ordered In<sub>1.5</sub>Ga<sub>0.5</sub>O<sub>3</sub> (space group Cmc2<sub>1</sub>) | r2SCAN | nearest-neighbour Ga–O distance: 1.82 Å | nearest-neighbour In–O distance: 2.12 Å
CaNi2O3(O2) (space group Pmmn) | r2SCAN+U | first-neighbor distance r(O–O): 1.47 Å | nearest-neighbour Ni–O distance: 1.81 Å | nearest-neighbour Ca–O distance: 2.30 Å
Sr<sub>3</sub>V<sub>2</sub>O<sub>3</sub>S<sub>4</sub> (space group P6<sub>3</sub>) | r2SCAN | nearest-neighbour V–O distance: 1.69 Å | nearest-neighbour V–S distance: 2.22 Å | nearest-neighbour Sr–O distance: 2.52 Å
titanium tin oxide TiSn<sub>9</sub>O<sub>20</sub> (space group C2/m) | r2SCAN | nearest-neighbour Ti–O distance: 1.97 Å | nearest-neighbour Sn–O distance: 2.05 Å